Calculations on a substitutional Al impurity at the Zr site paired with a substitutional N impurity at the O site (Al_{Zr}–N_{O}) in ordered Hf0.5Zr0.5O2 (Pc, monoclinic) (polar orthorhombic phase, Hf and Zr in alternate (001) planes, charge +3, spin 1/2, on the O site with 1 Hf and 2 Zr at a mean 2.11 Å, about C1 symmetry, nucleus: Zr with 7 O at 2.09 to 2.30 Å, 3.01 Å from the atom with the most spin) with PBEsol on HSE06 geometries (remark: the isotropic part lacks core polarization) yield an axial ⁹¹Zr hyperfine coupling b (A∥ = a + 2b) of -1.30 MHz. Calculations on a substitutional Mg impurity at the Zr site paired with a vacant O site (Mg_{Zr}–Va_{O}) in baddeleyite (ZrO2) (charge -1, spin 1/2, on the O site with 3 Zr at a mean 2.09 Å, about C1 symmetry, nucleus: Zr with 6 O at 2.05 to 2.26 Å, 3.43 Å from the atom with the most spin) with r2SCAN on HSE06 geometries (remark: hardly checked against measurements for such a metal; the orbital term is left out, and may be large; the isotropic part lacks core polarization; in a test radical the isotropic part was over 25% off the all-electron value) yield an axial ⁹¹Zr hyperfine coupling b (A∥ = a + 2b) of -11.4 MHz.